First-principles data

An O atom (bonded to 2 In and 1 Ga; 3.03 Å from the defect) at interstitial H (charge +1; as a hydroxyl; nearest metals In at 2.5 Å, In at 2.7 Å, In at 2.7 Å, Zn at 2.7 Å and Ga at 2.7 Å) in amorphous InGaZnO4 quenched at 3 K/ps was studied in r2SCAN (remark: not checked against measurements; a learned potential made the glass; without the cell's charged background, about 0.2 eV higher per unit of positive charge; with the core hole its sign may differ), where its O 1s binding energy shift without final-state effects, relative to the O average in the defect-free film equals 0.16 eV and its initial-state O 1s core-level binding energy shift relative to the same atom in the defect-free structure equals 0.13 eV.